Calculated properties

Calculations on the ligand transfer F* + Zn(C2H5)2 → C2H5* + ZnF(C2H5), which hands C2H5 to the added Zr atom (originally bonded to 6 F) on β-ZrF<sub>4</sub>(100) with one ZrF<sub>4</sub> adunit (1.54 nm² cell) with r2SCAN+rVV10 yield a C-Zr separation at the saddle point (bond formed in the reaction) of 2.29 Å, a Zn-F separation at the saddle point (bond formed in the reaction) of 2.18 Å, a Zn-C separation at the saddle point (bond broken in the reaction) of 2.55 Å and a lower bound on the magnitude of the transition-state imaginary frequency of 50 cm^-1.